Computed values

According to DFT-r2SCAN, EuAcO2Se (P3m1) has a magnetic moment of 1.20 μB/atom. At the r²SCAN+rVV10 level, Hf2ZrTe2S4 (P-3m1) shows a magnetic moment of 0.00 μB/atom. According to r²SCAN+rVV10, Mg3TeS2 (Cc) has a magnetic moment of 0.00 μB/atom. At the DFT-r2SCAN level, NaLiPtZn (F-43m) shows a magnetic moment of 0.00 μB/atom. According to DFT-r2SCAN, monoclinic BiPbO$_2$F (Cm, no. 8) has a magnetic moment of 0.00 μB/atom. According to DFT-r2SCAN, monoclinic CoLiF$_4$ (P2$_1$/c, no. 14) has a magnetic moment of 0.00 μB/atom. At the DFT-r2SCAN level, monoclinic Cd$_2$Co$_6$Th$_3$Y$_8$ (Cm, no. 8) shows a magnetic moment of 0.04 μB/atom. At the r²SCAN+rVV10 level, Na2ZnCl4 (I-4) shows a magnetic moment of 0.00 μB/atom. At the DFT-PBE level, orthorhombic ZrPbS$_3$ (Pnma, no. 62) shows a magnetic moment of 0.00 μB/atom. At the r²SCAN+rVV10 level, tetragonal Cr$_2$BaSb$_2$ (I4/mmm, no. 139) shows a magnetic moment of 0.00 μB/atom. According to DFT-r2SCAN, orthorhombic Ag$_3$CaGe$_2$ (Imma, no. 74) has a magnetic moment of 0.00 μB/atom. According to DFT-r2SCAN, rhombohedral Cs$_3$OCN (R3c, no. 161) has a magnetic moment of 0.00 μB/atom. At the DFT-r2SCAN level, orthorhombic VScMgO$_4$ (Imma, no. 74) shows a magnetic moment of 0.00 μB/atom. At the DFT-HSE06 level, cubic Hf$_2$BaRaO$_6$ (Fm$\bar{3}$m, no. 225) shows a magnetic moment of 0.00 μB/atom. According to DFT-r2SCAN, monoclinic Tl$_2$KBSe$_3$ (P2$_1$/m, no. 11) has a magnetic moment of 0.00 μB/atom. At the DFT-PBE level, orthorhombic Pt$_3$Pd$_3$Fe$_2$ (Pmmm, no. 47) shows a magnetic moment of 0.00 μB/atom. According to DFT-PBE, HoPtSn (P-62m) (remark: 4f moments left out) has a magnetic moment of 0.00 μB/atom. At the DFT-r2SCAN level, tetragonal Ni$_3$Ta$_2$ (I4/mmm, no. 139) shows a magnetic moment of 0.21 μB/atom. At the PBE+U level, Fe2OBr4 (C2/m) shows a magnetic moment of 0.00 μB/atom. At the DFT-r2SCAN level, CsScO2 (P63/mmc) shows a magnetic moment of 0.00 μB/atom. According to DFT-r2SCAN, trigonal VKF$_6$ (P$\bar{3}$1c, no. 163) has a magnetic moment of 0.00 μB/atom. According to r²SCANh, rhombohedral ZnLa$_3$NaO$_6$ (R$\bar{3}$c, no. 167) has a magnetic moment of 0.00 μB/atom. According to DFT-r2SCAN, Mg2TaN3 (Cmc21) has a magnetic moment of 0.00 μB/atom. According to DFT-PBE, cubic Ir$_3$U$_3$Sb$_4$ (I$\bar{4}$3d, no. 220) has a magnetic moment of 0.13 μB/atom.